Q: What does SG4 give for Ga5N4P (I-4m2, No. 119)?
A: The electronic density of states near the Fermi level (within about 0.2 eV) is 0.051 states/eV per atom.

Task: estimate the HSEsol result for Rh5NiCu4 (P3m1, No. 156) (keeping the Co5NiCu4 lattice).
Answer: electronic density of states near the Fermi level (within about 0.2 eV) 0.665 states/eV per atom

Q: What does r2SCAN+rVV10 give for AuAl (P2_1/m, No. 11)?
A: The electronic density of states near the Fermi level (within about 0.2 eV) is 0.217 states/eV per atom.

Q: What does r2SCAN give for Pd2PtC2 (C2, No. 5) (-1.5% (010) biaxial strain)?
A: The electronic density of states near the Fermi level (within about 0.2 eV) is 0.410 states/eV per atom, the energy relative to the unstrained structure is 2.948 meV/atom and the ⟨σ∥⟩ (tension positive) is -2.703 GPa.